DFT results

According to DFT (PBE), Li₄CuMnO₄ in P2/m, monoclinic has an E_form of -1.52 eV/atom.

According to DFT (PBE), NiCoC₂O₆ in R3̄, rhombohedral has a net magnetization of 0.50 μB per atom.

At the DFT (r2SCAN) level, LaAgOS (lanthanum silver oxysulfide) in P3m1, trigonal (+1.6% biaxial strain in the (0001) plane) shows a theoretical direct band gap of 0.441 eV.

According to DFT (PBE), MgRuP2 in R3m (at 1 GPa) has a volume per atom of 20.6 Å3/atom.

At the DFT (PBE) level, TaNb2VO10 in P-4 (remark: doubtful: it includes the strain energy of another functional's geometry) shows an E_form of -2.59 eV/atom.

At the DFT (PBEsol) level, SnSi₃C₂Ge₂ in Cmm2, orthorhombic (at 5 GPa) shows a volume per atom of 15.6 Å3/atom.

At the optB88-vdW level, Ti₃ReS₅Se₃ in P3m1, trigonal (on the lattice of Mo3ReS5Se3) shows a net magnetization of 0.00 μB per atom.

At the DFT (PBE) level, gray antimony (Sb) (+2% biaxial strain in the (0001) plane) shows a unit-cell edge length a of 4.467 Å, a cell parameter along the c axis of 11.24 Å, a ρ_calc of 6.247 g/cc, a ⟨d_NN⟩ of 2.980 Å, a shortest center-to-vertex distance in the Sb coordination polyhedron of 2.980 Å and a longest Sb bond length in the first coordination shell of 2.980 Å. Measurements on unstrained Sb (antimony, A7 (arsenic type), R-3m) find a density of 6.7 g/cm³. Measurements on unstrained Sb (grey, rhombohedral, R-3m) find a = 4.308 Å.

According to PET-OMat-S (machine-learned potential), CaMgB₈ in Pmn2₁, orthorhombic (-1.5% biaxial strain in the (001) plane) has a volume per atom of 9.2 Å3/atom.

According to SCAN, NaTiNBr in R3m, rhombohedral (-1.5% biaxial strain in the (0001) plane) has an electronic density of states near the Fermi level (within about 0.2 eV) of 0.195 states/eV per atom, an average v_F of 2.464 10⁵ m/s, a spin polarisation near the Fermi level of 76.50 % and a largest atomic spin magnetic moment of 0.828 μB.

At the DFT (PBE) level, CrVO₄ (chromium(III) vanadate) in I4₁md, tetragonal (+0.75% shear strain between [100] and [001]) shows a ⟨d_NN⟩ of 1.852 Å, a shortest center-to-vertex distance in the V coordination polyhedron of 1.784 Å and a longest V bond length in the first coordination shell of 2.155 Å.

According to DFT (PBE), BaCaOSe in P4/mmm, tetragonal (at 3 GPa) has a ΔV/V_0 of -5.271 %.